1. ε-Cu$_3$Sn(100) surface (space group Pmmn), 8.5 Å thin film: DFT (r2SCAN) (remark: doubtful: it includes the strain energy of another functional's geometry) E$_{surf}$ 0.96 J/m²
2. ScHgGaO$_4$(11$\bar{2}$0) surface (space group R3m), 5.0 Å thin film: DFT (PBEsol) E$_{surf}$ 0.63 J/m²
3. wurtzite InP(11$\bar{2}$0) surface, 8.3 Å thin film: DFT (r2SCAN) E$_{surf}$ 0.64 J/m² [experiment: InP (F-43m): surface energy = 0.86 J/m² ((110) face, fracture surface energy)]
4. nadorite (PbSbO$_2$Cl), (100)-oriented surface, 5.7 Å thin film: DFT (PBE) E$_{surf}$ 0.37 J/m²